DFT results

compound, space group, theory, remark, result
cubic HgMgRb2F6, Fm-3m, DFT-LDA, -, conduction-band effective mass 0.54 m₀
Ti2NbMo3N6, R3, vdW-DF-cx, -, D(E) averaged from about 0.4 eV below to about 0.4 eV above E_F 0.352 states/eV per atom
orthorhombic Al2Ga2N3Sb, Cmm2, DFT (PBEsol), without LO-TO splitting, maximum zone-center phonon frequency (no LO-TO splitting) 542 1/cm
cubic Ge3TaC, Pm-3m, PET-MAD-S 1.6 (machine-learned potential), -, maximum phonon frequency at Γ (simulation cell) 320.1 1/cm
monoclinic ZnMg2Te3, Cc, HSE06 hybrid DFT, -, crystal density 4.278 g/cm^3; average nearest-neighbour interatomic distance 2.711 angstrom; cell length a 7.785 angstrom; lattice parameter b 13.51 angstrom; unit-cell edge length c 7.768 angstrom; angle between the a and c axes of the conventional cell 109.3 °
trigonal Ag2BaTe2, P-3m1, DFT (PBEsol), doubtful, average ε_∞ 10.22; polarization-averaged long-wavelength refractive index 3.197
orthorhombic Mg3Te2Se, Immm, r2SCAN meta-GGA, -, ΔH_f -1.12 eV atom⁻¹
Ba4SbP, P4/mmm, DFT (PBEsol), -, B_0 29 GPa